Task: estimate the r²SCAN+U result for SrLa<sub>3</sub>NiCoO<sub>8</sub> (Pm).
Answer: heat of formation -2.9 eV/atom

Task: estimate the DFT (r2SCAN) result for GdMgIn (P-62m).
Answer: mean net atomic charge of Gd from Bader analysis 1.33 e, mean net atomic charge of Mg from Bader analysis 1.33 e and mean net atomic charge of In from Bader analysis -2.66 e

Q: What does r²SCAN+U give for NdCu3Fe4O12 (Im-3)?
A: The bulk modulus is 209 GPa.

Q: What does r²SCAN+rVV10 give for Tl<sub>2</sub>CePuS<sub>4</sub> (P2/m)?
A: The Pu–S nearest-neighbor distance is 2.81 Å, the Ce–S nearest-neighbor distance is 2.85 Å and the Tl–S nearest-neighbor distance is 3.22 Å.

Task: estimate the r²SCAN+rVV10 result for YMgSb (I4/mmm).
Answer: antimony electric field gradient (V<sub>zz</sub>) 2.03 ×10²¹ V/m², Sb quadrupolar asymmetry parameter η<sub>Q</sub> 0.00, Sb quadrupolar coupling magnitude 26.6 MHz and highest NQR transition frequency for Sb 7.98 MHz

Task: estimate the r²SCAN+rVV10 result for Cs<sub>2</sub>Li<sub>2</sub>SnBr<sub>6</sub> (C2/m).
Answer: heat of formation -1.6 eV/atom

Q: What does DFT (r2SCAN) give for Ba3Sc2H2O5 (I4/mmm)?
A: The Sc–O nearest-neighbor distance is 2.00 Å, the Sc–H nearest-neighbor distance is 2.46 Å and the Ba–O nearest-neighbor distance is 2.65 Å.

Task: estimate the r²SCAN+rVV10 result for Hg<sub>3</sub>OsF<sub>6</sub> (C2/m).
Answer: heat of formation -1.5 eV/atom

Q: What does DFT (r2SCAN) give for Y<sub>6</sub>BiO<sub>12</sub> (R-3)?
A: The ratio of bulk to shear moduli (K/G) is 2.10, the longitudinal wave velocity is 6.53 km/s, the transverse speed of sound is 3.52 km/s, the average speed of sound is 3.93 km/s, the Debye temperature (Θ<sub>D</sub>) is 486 K and the minimum lattice thermal conductivity κ<sub>min</sub> is 1.3 W/mK.

Task: estimate the DFT (r2SCAN) result for NbMo<sub>3</sub> (P4/mmm).
Answer: volume per atom 16 A^3/atom

Task: estimate the r²SCAN+U result for CsNiPO4·6H2O (F-43m) (remark: elastically unstable).
Answer: C11 55.3 GPa, C12 49.1 GPa and C44 -14.2 GPa

Task: estimate the DFT (r2SCAN) result for AuAs (P42/mmc).
Answer: intraband plasma frequency 3.94 eV, root-mean-square Fermi velocity 9.16 ×10⁵ m/s, electrical resistivity times electron MFP 30.4 ×10⁻¹⁶ Ω m², lowest Drude plasma frequency 3.72 eV, max. plasma freq. 4.36 eV and product of bulk resistivity and mean free path (ρ<sub>0λ</sub>) along the optimal axis 26.5 ×10⁻¹⁶ Ω m²

Task: estimate the r²SCAN+rVV10 result for C<sub>2</sub>H<sub>7</sub>CuNO<sub>6</sub>P<sub>2</sub> (P2<sub>1</sub>/c).
Answer: E<sub>hull</sub> 134 meV per atom, cohesive energy 4.45 eV/atom and ρ 2.53 g/cc

Task: estimate the DFT (r2SCAN) result for HoHP<sub>4</sub>O<sub>12</sub> (P2<sub>1</sub>/c).
Answer: energy offset between the first and second valence bands 0.00 eV

Q: What does r²SCAN+U give for CoV<sub>3</sub>O<sub>8</sub> (P1)?
A: The mean net atomic charge of Co from Bader analysis is 1.50 e, the mean net atomic charge of V from Bader analysis is 2.28 e and the mean net atomic charge of O from Bader analysis is -1.04 e.

Q: What does DFT (r2SCAN) give for ZnCr2O7 (P21)?
A: The C44 is 11.7 GPa, the C55 is 13.4 GPa, the C66 is 5.3 GPa, the C15 is -7.3 GPa, the C25 is -0.1 GPa and the C35 is 0.0 GPa.

Task: estimate the r²SCAN shifted to the HSE06 gap result for Zn<sub>4</sub>FeSe<sub>5</sub> (R3m).
Answer: refractive index extrapolated to infinite wavelength 2.34, electronic dielectric constant 5.49, index of refraction at 589 nm 2.46, Δn (long-wavelength limit) 0.038, double refraction for 589 nm light 0.068 and optical absorption edge at 1 μm⁻¹ (direct transitions only) 2.69 eV

Q: What does DFT (r2SCAN) give for La<sub>2</sub>CoInSn (P4/mmm) (remark: metallic, and in good metals electrons carry most of the heat)?
A: The ratio of bulk to shear moduli (K/G) is 1.89, the longitudinal wave velocity is 3.86 km/s, the transverse speed of sound is 2.15 km/s, the average speed of sound is 2.39 km/s, the Debye temperature (Θ<sub>D</sub>) is 237 K and the minimum lattice thermal conductivity κ<sub>min</sub> is 0.50 W/mK.

Q: What does DFT (r2SCAN) give for Hf<sub>6</sub>RhZn<sub>5</sub> (Immm)?
A: The imaginary part of the interband dielectric function at 3 eV is 13 and the imaginary part of the interband dielectric function at 5 eV is 9.7.

Task: estimate the DFT (r2SCAN) result for TaV2Ga2 (C2/m).
Answer: tantalum electric field gradient (V<sub>zz</sub>) 25.5 ×10²¹ V/m², Ta quadrupolar asymmetry parameter η<sub>Q</sub> 0.59, Ta quadrupolar coupling magnitude 1954 MHz, highest NQR transition frequency for Ta 403 MHz, vanadium electric field gradient (V<sub>zz</sub>) -1.46 ×10²¹ V/m² and V quadrupolar asymmetry parameter η<sub>Q</sub> 0.46

Task: estimate the hybrid DFT (HSE06) result for K<sub>3</sub>Ca<sub>2</sub>PaS<sub>6</sub> (C2/m).
Answer: calculated min. direct gap 3.56 eV, calculated band gap including spin-orbit coupling 3.46 eV and calculated smallest same-k valence-to-conduction gap with SOC 3.46 eV

Q: What does DFT (r2SCAN) give for Rb<sub>3</sub>TaF<sub>8</sub> (P6<sub>3</sub>mc)?
A: The Rb 4p orbital occupancy per atom is 6.0, the mean energy of the filled rubidium 4p states measured from the valence band edge is -8.03 eV, the Ta 5d orbital occupancy per atom is 2.0, the mean energy of the filled tantalum 5d states measured from the valence band edge is -5.21 eV, the F 2p orbital occupancy per atom is 5.6 and the mean energy of the filled fluorine 2p states measured from the valence band edge is -3.24 eV.

Task: estimate the r²SCAN+rVV10 result for C<sub>20</sub>H<sub>6</sub>F<sub>8</sub>N<sub>6</sub>O<sub>6</sub> (P-1).
Answer: shear modulus 6.2 GPa, elastic modulus (E) 16.3 GPa, Poisson's coefficient ν 0.30, ρ 1.98 g/cc, hydrostatic bulk modulus 12.5 GPa and elastic anisotropy index Aᵁ 2.4

Task: estimate the DFT (r2SCAN) result for SrTiAsF (P4/nmm).
Answer: bare conduction-electron plasma energy E<sub>p</sub> 1.94 eV, smallest principal value of unscreened ħω_p 0.14 eV, lowest plasmon energy 9.51 eV, interband absorption edge 0.34 eV, α<sub>s</sub> (opaque sample) 72 % and visible light transmittance of a 10 nm film 47 %